## bare NiSi(010), in the setting Pnma, whose b is the shortest axis, surface Si atom (bonded to 4 Ni and Si, and to Si of the adsorbate; 0.1 Å above the adsorbate-free surface's top heavy atom) beside reacted SiH2Cl2 (split into ClH2Si (on Ni and Si) and Cl (on Si)), coverage 0.89 per nm²
r²SCAN ΔSCF on r²SCAN+rVV10 geometries results
remark: its lab check passed, but had no case like this; the thin slab distorts; the surface is metastable, as it has a lower form; other products may be lower
core-level Si 2p3/2 binding energy (from the Fermi level, calibrated to one measured line): 99.14 eV
core-level Si 2p3/2 binding-energy shift (relative to the substrate's own line): -0.43 eV
initial-state part of the Si 2p3/2 shift (relative to the substrate's own line): -0.46 eV
final-state (screening) part of the Si 2p3/2 shift (relative to the substrate's own line): 0.03 eV

## α-cristobalite SiO2 (101) with silanol number αOH = 4.9 nm⁻² (single silanols), surface Si atom (bonded to 3 O, and to O of the adsorbate; 1.4 Å below the adsorbate-free surface's top heavy atom) beside adsorbed atomic O, at a coverage of 0.61/nm²
HSE06 ΔSCF on r²SCAN+rVV10 geometries results
remark: its lab check passed, but had no case like this; at best metastable, as a reacted form is lower; a bond of the surface opens
core-level Si 2p3/2 binding energy (from the vacuum level of the adsorbate-free surface, calibrated to one measured line): 108.46 eV
core-level Si 2p3/2 binding-energy shift (relative to the substrate's own line): -0.23 eV

## unpassivated silicon (100) in the p(2×2) tilted-dimer structure, surface Si atom (bonded to 3 Si, and to N of the adsorbate; 0.3 Å below the adsorbate-free surface's top heavy atom) beside intact adsorbed trisilylamine, at a coverage of 0.85/nm²
PBEsol ΔSCF on r²SCAN+rVV10 geometries results
remark: its lab check passed, but had no case like this; at best metastable, as a reacted form is lower
core-level Si 2p3/2 binding energy (from the vacuum level of the adsorbate-free surface, calibrated to one measured line): 105.13 eV
core-level Si 2p3/2 binding-energy shift (relative to the substrate's own line): 0.79 eV

## bare CoSi2(111), ending in a Si-Co-Si trilayer, surface Si atom (bonded to H, 3 Co and 3 Si, and to Si of the adsorbate; 0.1 Å below the adsorbate-free surface's top heavy atom) beside reacted SiH3Cl (split into SiH3 (on Co and Si) and Cl (on Co and Si)), coverage 0.91 per nm²
r²SCAN ΔSCF on r²SCAN+rVV10 geometries results
remark: its lab check passed, but had no case like this; other products may be lower
core-level Si 2p3/2 binding energy (from the Fermi level, calibrated to one measured line): 99.45 eV
core-level Si 2p3/2 binding-energy shift (relative to the substrate's own line): 0.06 eV
initial-state part of the Si 2p3/2 shift (relative to the substrate's own line): 0.03 eV
final-state (screening) part of the Si 2p3/2 shift (relative to the substrate's own line): 0.03 eV

## clean C54-TiSi2(001), surface Si atom (bonded to 2 Si and 4 Ti, and to Si of the adsorbate; level with the adsorbate-free surface's top heavy atom) beside intact adsorbed Si2H6, at a coverage of 0.64/nm²
r²SCAN ΔSCF on r²SCAN+rVV10 geometries results
remark: its lab check passed, but had no case like this; the thin slab distorts; the surface is metastable, as it has a lower form; partly dissociated, with a bond stretched by over 18%; at best metastable, as a reacted form is lower
core-level Si 2p3/2 binding energy (from the Fermi level, calibrated to one measured line): 99.05 eV
core-level Si 2p3/2 binding-energy shift (relative to the substrate's own line): 0.07 eV
initial-state part of the Si 2p3/2 shift (relative to the substrate's own line): 0.13 eV
final-state (screening) part of the Si 2p3/2 shift (relative to the substrate's own line): -0.06 eV

## amorphous Si3N4 with 4.3 NH2 and 4.3 NH per nm², surface Si atom (bonded to 3 N, and to O of the adsorbate; 2.2 Å below the adsorbate-free surface's top heavy atom) beside reacted MeCHO (inserted into a surface Si-N bond), coverage 0.86 per nm²
HSE06 ΔSCF on r²SCAN+rVV10 geometries results
remark: its lab check passed, but had no case like this; one small patch, and a learned potential made the glass; the surface is metastable, as it has a lower form; other products may be lower
core-level Si 2p3/2 binding energy (from the vacuum level of the adsorbate-free surface, calibrated to one measured line): 105.26 eV
core-level Si 2p3/2 binding-energy shift (relative to the substrate's own line): 0.00 eV

## clean RuAl(110), Si atom (bonded to 2 C and 2 Cl) of intact adsorbed SiMe2Cl2, at a coverage of 1.00/nm²
PBEsol ΔSCF on r²SCAN+rVV10 geometries results
remark: its lab check passed, but had no case like this; at best metastable, as a reacted form is lower
core-level Si 2p3/2 binding energy (from the Fermi level, calibrated to one measured line): 102.19 eV